First-principles data

With DFT (PBEsol), we obtain for Na2AuGaF6 (C2/m) (+0.5% biaxial strain in the (100) plane) (remark: doubtful) an orientationally averaged effective hole mass (harmonic average) of 4.891 m_0. Calculations on hexagonal Co₅Si (P6̄2m) with PET-OMat-S (machine-learned potential) yield a Voigt–Reuss–Hill shear modulus of 86.46 GPa, a polycrystalline Young's modulus (Hill) of 224.9 GPa, a C11 of 314.2 GPa, a C12 of 148.4 GPa, a C13 of 104.5 GPa and a C33 of 348.1 GPa.